Simulation summary

## Ge5Si (P63mc), neutral Ge vacancy (site 2 of 5), 36-atom cell, Ge-rich
DFT-LDA results
remark: doubtful
defect formation enthalpy ΔH_f: 2.37 eV

## HfZrO4 (P-4m2)
HSE06@PBE results
calculated largest spacing between adjacent energy levels near the Fermi level: 6.281 eV
calculated HOMO-LUMO gap: 6.281 eV

## IrNiGeSi (#31), (100) surface, t_film = 7.1 Å
DFT (PBE) results
electronic density of states near the Fermi level (within about 0.2 eV): 0.538 states/eV per atom

## Mg3Zn5S8 (#6), neutral Mg vacancy (VMg) (site 3 of 3), 32-atom supercell, elemental reference states
DFT (PBEsol) results
remark: doubtful
defect formation enthalpy ΔH_f: 5.60 eV

## In5P4As (#160)
PET-OMat-S (machine-learned potential) results
G_H: 29.87 GPa
VRH-averaged elastic modulus E: 76.04 GPa
elastic stiffness coefficient c11: 102.0 GPa
elastic stiffness coefficient c12: 36.03 GPa
elastic stiffness coefficient c13: 29.22 GPa
elastic stiffness coefficient c33: 109.3 GPa

## W6PS5Se6, ultrathin sheet, middle pair
DFT (PBEsol) results
remark: doubtful: the moment doesn't fit the electron count, so bands are partly filled on this k-mesh
net spin magnetization integrated over the cell: 1.004 μB
highest spin magnetic moment among all atomic sites: 0.064 μB

## TiMoAl6 (#12), (010) surface, t_film = 9.5 Å
r2SCAN+D3(BJ)-ATM results
remark: doubtful: it includes the strain energy of another functional's geometry
surface energy σ: 2.20 J m-2

## B1 TaC, (001) surface, t_film = 11.1 Å
DFT (PBEsol) results
surface energy σ: 1.84 J m-2
experiment: TaC (phase not stated): mean surface energy 1.29 J/m² (1373 K)